First-principles data

Within optB86b-vdW, iridium-site lead (Pb(Ir)) in TaIrSi (Pnma) (on 1 of 8 sublattice sites) (remark: doubtful: it includes the strain energy of another functional's geometry) is found to have a substitution energy of 6.19 eV. Within TM, the (001) PdCu₂ surface (I4/mmm) (17.8-Å-thick slab) is found to have a density of states within about 0.2 eV of the Fermi level of 0.317 states/eV per atom. Na2In2SiS6 (Cc) was studied in HSE, where its calculated widest gap near the Fermi level equals 3.485 eV and its calculated gap between filled and empty levels equals 3.485 eV. Measurements on Na2In2SiS6 (Cc) find a band gap of 3.27 eV (monoclinic). Within r2SCAN+SOC, sulfur-site fluorine (F(S)) (next to 2 Hf and 1 Sb) in a sheet of HfSbS₄ (on 1 of 24 sublattice sites) (remark: doubtful) is found to have a work function of 5.95 eV. Within r²SCAN, RuCo₂Ni₃Al₆ (Pmm2) is found to have a bulk modulus of 183 GPa. A neutral tin-on-germanium antisite defect (Sn(Ge)) (site 3 of 3) in SnGe₃ (R-3m) (32-atom supercell, Ge-rich conditions) was studied in AM05 (remark: doubtful: it includes the strain energy of another functional's geometry), where its formation energy equals 0.29 eV. Within GGA-PBEsol, TiTaW₂Mo₄ (R-3m) is found to have a formation energy of -0.14 eV/atom. Within r²SCAN, FeCoNi₃ (R3m) is found to have a bulk modulus of 209 GPa. Within vdW-DF2, tungsten-site titanium (Ti(W)) in HfTaW₂Si₂ (Fmm2) (12.5% Ti substitution) is found to have a density of states within about 0.4 eV of the Fermi level of 0.668 states/eV per atom. Within HSE, chlorine-site sulfur (S(Cl)) (site 2 of 4) in Sc₅CCl₈ (C2/m) (on 1 of 16 sublattice sites) is found to have a density of states within about 0.4 eV of the Fermi level of 0.233 states/eV per atom. the (11-20) NdTlS₂ surface (R-3m) (4.1-Å-thick slab) was studied in PBEsol+SOC, where its largest spin moment on one atom equals 2.863 μB and its largest orbital moment on one atom, in size equals 1.879 μB. the (100) CaLa₂Pt₂ surface (P4/mbm) (11.9-Å-thick slab) was studied in GGA-PBEsol, where its work function equals 2.84 eV. Within GGA-PBEsol, the (111) L12 zirconium trialuminide surface (Pm-3m) (4.7-Å-thick slab) is found to have a surface energy of 1.51 J/m2. PtPd₂Ni₄ (R3m) was studied in GGA-PBEsol, where its volume equals 12.5 Å³/atom. Within PBEsol+D3(BJ), the (001) potassium cyanide surface (Pmmn) (21.1-Å-thick slab) (remark: doubtful: it includes the strain energy of another functional's geometry) is found to have a surface energy of 0.39 J/m2. Within HISS+SOC, the (110) LaRhGe surface (I4₁md) (7.6-Å-thick slab) is found to have a density of states within about 0.2 eV of the Fermi level of 0.468 states/eV per atom. Within BLYP, Al substituting for Ni in MnNiSn (F-43m) (1 in 8) is found to have a spin polarisation near the Fermi level of 25.54 %, a net spin moment of the cell of 27.04 μB and a largest spin moment on one atom of 3.340 μB. A neutral C interstitial in Zr3TaS8 (R-3m) (24-atom cell, from the pure elements) was studied in r2SCAN+SOC (remark: doubtful: it includes the strain energy of another functional's geometry), where its formation energy equals 2.31 eV. Within GGA-PBEsol, HfRuSi (Pnma) is found to have a lowest optical phonon at the zone centre (negative if imaginary) of 89.70 cm⁻¹. Bismuth-site zirconium (Zr(Bi)) (site 3 of 3) in Bi₃InTe₆ (Cm) (on 1 of 9 sublattice sites) was studied in MACE-MPA-0+D3(BJ) (machine-learned potential) (remark: doubtful), where its substitution energy equals -1.05 eV. Within r²SCAN, TiCoSn (Pnma) is found to have a density of states within about 0.4 eV of the Fermi level of 0.529 states/eV per atom. the (100) KNOF₂ surface (Pnma) (3.4-Å-thick slab) was studied in HSE, where its electron affinity equals 2.12 eV. A neutral vacant selenium site (Va(Se)) (5-fold site) in MgY₃Sc₃Se₈ (R-3m) (30-atom supercell, elemental reference states) was studied in PET-MAD-S 1.6 (machine-learned potential), where its formation energy equals 4.42 eV. Within HSE, Ag2GeSeTe2 (Cmc21) is found to have a volume of 29.5 Å³/atom. Within HSE, BaPtZn3 (I4mm) (remark: doubtful: it includes the strain energy of another functional's geometry) is found to have a formation energy of -0.43 eV/atom. A neutral zinc-on-scandium antisite defect (Zn(Sc)) in LaScZn₄ (F-43m) (cell size N_atoms = 24) was studied in r2SCAN+SOC, where its density of states within about 0.4 eV of the Fermi level equals 0.588 states/eV per atom. the (110) calcium silicon nitride surface (I-42d) (9.2-Å-thick slab) was studied in r²SCAN, where its electron affinity equals 1.41 eV. Arsenic-site germanium (Ge(As)) in thortveitite-type calcium pyroarsenate (on 1 of 6 sublattice sites) was studied in WC, where its calculated widest gap near the Fermi level equals 3.173 eV and its calculated gap between filled and empty levels equals 0.186 eV. Within HSE, the (110) surface of Nb2Ni2GeSi (Pmc21) (9.8 Å film) is found to have a density of states within about 0.2 eV of the Fermi level of 0.435 states/eV per atom. Within rev-vdW-DF2, the (001) TaNb₄Se₂S₂ surface (C2/m) (20.8-Å-thick slab) is found to have a work function of 4.32 eV. Within vdW-DF, the (100) Ba₆Mg₂In surface (Fmmm) (12.1-Å-thick slab) is found to have a calculated band gap of 0.00 eV. P substituting for Se (site 1 of 4) in Mg3Cd3Se4Te2 (P3m1) (1 in 16) was studied in BLYP (remark: doubtful: the moment doesn't fit the electron count, so bands are partly filled on this k-mesh), where its net spin moment of the cell equals 0.556 μB and its largest spin moment on one atom equals 0.038 μB.